Simulation summary

cristobalite-like GeSe<sub>2</sub> (I-42d, tetragonal), germanium-site platinum; r2SCAN+rVV10 (remark: this charge state isn't settled); Bader charge of the Pt atom in charge state 0: 0.08 e
Al<sub>7</sub>BN<sub>8</sub> (Cm, monoclinic), aluminum-site platinum, ordered-alloy cell, site 4b, N coordination number 4, mean interatomic distance to these N atoms 1.90 Å; DFT (r2SCAN); Bader charge of the Pt atom in charge state +2: 0.99 e; Bader charge of the Pt atom in charge state +1: 0.87 e; Bader charge of the Pt atom in charge state 0: 0.57 e; Bader charge of the Pt atom in charge state -1: 0.20 e; Bader charge of the Pt atom in charge state -2: -0.28 e; Bader charge of the Pt atom in charge state -3: -0.75 e
paratellurite (TeO<sub>2</sub>), tellurium-site platinum; DFT (r2SCAN) (remark: this charge state isn't settled); Bader charge of the Pt atom in charge state +3: 1.52 e; Bader charge of the Pt atom in charge state +1: 1.52 e; Bader charge of the Pt atom in charge state 0: 1.40 e; Bader charge of the Pt atom in charge state -1: 1.20 e; Bader charge of the Pt atom in charge state -2: 0.90 e; Bader charge of the Pt atom in charge state -4: 0.54 e
ZnTe, zinc-site platinum; r2SCAN+rVV10 (remark: this charge state isn't settled); Bader charge of the Pt atom in charge state 0: -0.34 e